{"compound": "N out-diffusion at Si-terminated IrSi(011)", "system": "axes b < a < c, 1.3 N atoms/nm², from its most stable site 2.15 to 4.3 Å deep to that up to 2.15 Å deep", "method": "r2SCAN+rVV10 + harmonic transition-state theory on rescaled rev-vdW-DF2 geometries and vibrations", "remark": "not checked against measurements; a whole plane shifted sideways, so it may depend on the slab's size", "lg(k/s⁻¹) at 200 °C": -2.6, "lg(k/s⁻¹) at 300 °C": 0.1, "lg(k/s⁻¹) at 400 °C": 2.1}
{"compound": "amorphous InGaZnO4 with 6.9 OH/nm²", "system": "reaction [C4H9S]* + Hf(NMe2)4 → NMe2* + [C4H9S]Hf(NMe2)3 (Hf(NMe2)4 = tetrakis(dimethylamido)hafnium) at a full inhibitor layer of butanethiol (bound by BuSH + OH* → C4H9S* + H2O; 5.2 per nm²), less one molecule per cell,, 1.16 nm² supercell", "method": "HSE06-D3(BJ)//r2SCAN+rVV10", "remark": "not checked against measurements; one patch of a glass that a learned potential made; the slab has a lower form", "ΔEr for forming the adsorbed products from the non-interacting reactants [eV]": 0.27, "overall reaction energy, separated reactants to separated products [eV]": 1.02}
{"compound": "gas-phase reaction Bi(NMe2)3 + H2O → Bi(NMe2)2(OH) + HNMe2", "method": "CCSD(T)//PBE0-D3(BJ)", "remark": "not checked against measurements", "reaction enthalpy ΔHr at T = 298 K [kJ/mol]": -21.0}
{"compound": "HfO2", "space_group": "Pca21", "system": "Al on Hf's site next to interstitial H, in its lowest form at each charge", "method": "r²SCAN", "remark": "not checked against measurements", "minimum principal component of the elastic dipole tensor, charge state -2, Fermi level at the valence band maximum (positive for expansion) [eV]": -3.9, "P2 (principal elastic dipole components ordered P1 ≤ P2 ≤ P3, positive = expansive), q = -2, EF = E_VBM [eV]": -0.4, "largest principal value of the elastic dipole tensor in charge state -2 with the Fermi level at the VBM (positive for lattice expansion) [eV]": 11.9}
{"compound": "amorphous SiO2 with 4.1 OH/nm²", "system": "reaction O-H* + Ru(tmm)(CO)3 → O-Ru(CO)3(tmm·H)* (Ru(tmm)(CO)3 = tricarbonyl(trimethylenemethane)ruthenium) at a full inhibitor layer of butyltrihydroxysilane (bound by Si(nBu)(OH)3 + H* → SiC4H11O2* + H2O; 2.8 per nm²), 1.45 nm² supercell", "method": "HSE06-D3(BJ)//r2SCAN+rVV10", "remark": "not checked against measurements; from a constrained structure, not a true saddle; one patch of a glass that a learned potential made; the slab has a lower form; the true top may be higher", "saddle-point energy relative to the isolated reactants [eV]": 0.11, "reaction barrier from the adsorbed state [eV]": 0.78, "transition-state destabilization by the inhibitor (positive if raised), inhibited minus uninhibited surface at their respective best sites [eV]": -0.01}
{"compound": "Al(CH3)3F* + TiF3* → Al(CH3)2F* + Ti(CH3)F3* step on the (110) surface of Al3Ti with Al termination", "method": "optB88-vdW//rev-vdW-DF2", "remark": "the same calculation in rev-vdW-DF2 missed its lab check", "activation barrier with respect to the separately adsorbed reactants [eV]": 0.16}
{"compound": "BHF2(a) → BF2(a) + H(a) on the Mo(321) facet", "method": "harmonic transition-state theory on rev-vdW-DF2", "remark": "this method missed its lab check on barriers", "log10(k1/s⁻¹), forward step, T = 200 °C": 11.8, "log10(k1/s⁻¹), forward step, T = 300 °C": 12.2, "log10(k1/s⁻¹), forward step, T = 400 °C": 12.4, "log10 of the reverse rate constant in s⁻¹ at 300 °C, per site at unit coverages": 9.5, "reactive sticking coefficient at 300 °C (log10)": 0.0}
{"compound": "SiO2/Si3N4 interface", "system": "N atom (bonded to 3 Si at 1.70 to 1.79 Å; 3.4 Å from the defect's centre; 3.7 Å into the amorphous Si3N4 from the interface) at a Si dangling bond (backed by two N and one O) (charge 0; spin moment 1 μB; 0.7 Å into the amorphous Si3N4 from the interface) in a stack", "method": "PBEsol ΔSCF on HSE06 geometries", "remark": "atoms' shifts narrowly missed their lab check; one small model of the interface", "ΔE_init(N 1s) relative to the mean binding energy inside defect-free a-Si3N4 [eV]": 0.25, "core-hole screening part of the nitrogen 1s XPS peak shift from the mean position inside the defect-free amorphous Si3N4 layer [eV]": 0.07}
{"compound": "cyclo[C(CHCH2)CHCHCHCHCH] adsorbed on Ru(10-11)", "method": "rev-vdW-DF2", "remark": "this method missed its lab check on binding energies", "Gibbs adsorption energy within the harmonic approximation at 200 °C and 10 Pa [eV]": -2.58, "Gibbs adsorption energy within the harmonic approximation at 300 °C and 10 Pa [eV]": -2.25, "Gibbs adsorption energy within the harmonic approximation at 400 °C and 10 Pa [eV]": -1.94}
{"compound": "a-Si3N4 with 4.3 NH2/nm² and 4.3 NH/nm²", "system": "reaction C2F3O2* + H2O → CF3COOH + OH* at a full inhibitor layer of CF3COOH (bound by CF3COOH + NH2* → C2O2F3* + NH3; 3.4 per nm²), 1.16 nm² supercell", "method": "ωB97M-V//r2SCAN+rVV10", "remark": "r2SCAN+rVV10 missed its lab check on layers' densities and losses; a higher saddle may lie on the way; its edge-sharing tetrahedra may be unusually reactive; one patch of a glass that a learned potential made; the slab has a lower form", "reaction barrier from the adsorbed state [eV]": 0.84, "saddle-point energy relative to the isolated reactants [eV]": 0.25}
{"compound": "gas-phase dissociative ionization e⁻ + InMe2(NEtMe) → InMe(NEtMe) + CH3⁺ + 2 e⁻", "method": "PBE0-D3(BJ)//ωB97X-D3(BJ)", "remark": "not checked against measurements", "thermochemical threshold at 0 K [eV]": 12.60}
{"compound": "the gas-phase ion-pair formation e⁻ + MgF(NH2) → MgF⁺ + NH2⁻ + e⁻", "method": "ωB97M-V//ωB97X-D3(BJ)", "remark": "not checked against measurements", "thermochemical threshold at 0 K [eV]": 10.69}